We ran r²SCAN on migration of the O interstitial in Zr in No. 194 (at the highest saddle for diffusion in three dimensions, O next to 3 Zr) and found that its d_min(O-Zr) is 2.04 Å, its distance between the O atom and the closest Zr site of the perfect lattice is 1.86 Å and its jump length of O is 2.26 Å.